Crystal  Space group  System  Method  Computed band gap [eV]
BaRhIn2  -  (001) film, about 8 Å thick, with Al for the outermost In  r²SCAN  0.00
La5As4Bi  R-3m  (11-20) slab, 6.5 Å film  r²SCAN  0.00
Cd4HgS4Te  Imm2  -  r²SCAN+rVV10  0.60
Ba2AuSb  Fm-3m  (110) slab, 11.5 Å film  HISS  0.87
Ag5Cu4  Fmm2  (010) slab, 11.8 Å film  HSE06  0.00
KAuC2  P4/mmm  -  HSE06  2.87
BaSnRhGe2  Fmm2  -  PBEsol+DMFT  0.00
NbW8  I4/mmm  (100) slab, 9.5 Å film  HSE12  0.00
La2Pd2In  P4/mbm  (100) surface, 7.8 Å film  r²SCAN  0.00
Ti2Ni2Ga  P4/mbm  -  LDA  0.00
CaNiO3  R-3c  (11-20) slab, 8.0 Å film  r²SCAN  0.00
GeSSe  P21/c  -  HSE06+D3  3.16
WRuO4  Cmmm  (010) slab, 10.3 Å film  r²SCAN  0.00
Mg3La3Pt2Pd  P-62m  -  OFR2  0.00
ordered Hf0.75Ti0.25P  P3m1  (11-20) slab, 9.0 Å film  PBEsol  0.00
ScGeTe3  P21/m  sheet, 2 layers  HSE06  0.00